Simulation summary

BaW24Al6B24 (barium tungsten aluminum boride) [P-42m, tetragonal] by r²SCAN -> mass density 12.85 g/cm3, energy above the lowest-energy combination of other phases 22 meV per atom, E_coh per atom 6.95 eV atom⁻¹, total density of states (TDOS) at E_F 0.27 per eV per atom